| compound | space group | case | theory | remark | minimum stable charge q_min [e] |
|---|---|---|---|---|---|
| MgAl2O4 spinel | Fd-3m | Cr on Al's site | DD-RSH-CAM | this method missed its lab check | -1 |
| zinc-blende BP | F-43m | interstitial Co | HSE06 hybrid DFT | a lower state may be missing; a charge may not be stable; this method missed its lab check | -1 |
| wurtzite AlN | P63mc | Bi on Al's site | DD-RSH-CAM | a charge may not be stable | -4 |
| monoclinic Ga2O3 | - | N_i defect | HSE06 hybrid DFT | a lower state may be missing; a further charge may be stable; a charge may not be stable; this method missed its lab check | -1 |
| cubic BAs | F-43m | Ni_B defect | HSE06 hybrid DFT | a charge may not be stable; this method missed its lab check | -2 |
| tetragonal ordered Ge0.25Si0.75 | P-4m2 | Mn_i defect, ordered phase of the alloy | r2SCAN with HSE06 band edges | a lower state may be missing; this method missed its lab check | 0.00 |
| zinc-blende AlP | F-43m | interstitial Mo | DD-RSH-CAM | a lower state may be missing; this method missed its lab check | 0.00 |
| bixbyite In2O3 | Ia-3 | La_In defect, Wyckoff 24d, CN = 6 (O), d_avg = 2.19 Å | DD-RSH-CAM | - | 0.00 |